{"compound": "LaBiO₃", "space_group": "Pnma", "method": "DFT-r2SCAN", "mass density [g cm⁻³]": 8.21, "cohesive energy [eV per atom]": 5.36}
{"compound": "TiCrAs", "space_group": "Pnma", "method": "DFT-r2SCAN", "largest atom-resolved magnetic moment [μB]": 2.64, "saturation magnetic polarisation Js [T]": 0.00, "absolute value of the spin polarization at EF [%]": 0.0, "ferromagnetic stabilization energy relative to the lowest competing magnetic order [meV per magnetic atom]": -227}
{"compound": "Lu₂ZnHfO₆", "space_group": "Ibca", "method": "r2SCANh", "cell volume per atom [A^3/atom]": 13}
{"compound": "double perovskite Ba₂MnMoO₆", "space_group": "Fm3̄m", "method": "r2SCAN+U", "mass density [g cm⁻³]": 6.28, "E_compound − E_competing phases [meV atom⁻¹]": -38}